At the r2SCAN+rVV10 level, K5Ti3O6F5 (P21) shows a volume of 14.0 Å³/atom.
At the r²SCAN level, rocksalt hafnium monocarbide (Fm$\bar{3}$m) shows a density of 12.66 g/cm³ and a states at Fermi level of 0.11 per eV per atom. Experiment gives it a density of 12.7 g/cm³ (ceramic, 298 K).
According to r²SCAN, SnCo$_{2}$YC (Cmcm) has a volume of 15.2 Å³/atom.
According to r²SCAN, YHgTlPb (Pmmm) has a density of 11.15 g/cm³, an energy above competing phases of 9 meV/atom, a cohesive energy of 2.75 eV/atom and a states at Fermi level of 0.42 per eV per atom.
At the phonons alone in PBEsol, at 300 K level, Ag$_{3}$Sr$_{2}$Sb (P$\bar{6}$m2) shows a mean free path of electrons at 300 K of 12.0 nm.
At the PBEsol, from the Fermi surface level, K2Lu3Zn6Ge4 (P-3m1) shows a mean plasma frequency of 3.11 eV.
According to r²SCAN, SnSrAs (P4/nmm) has a formation energy of -0.89 eV/atom.
At the HSE06 level, β-dirubidium oxalate shows a formation energy of -1.58 eV/atom.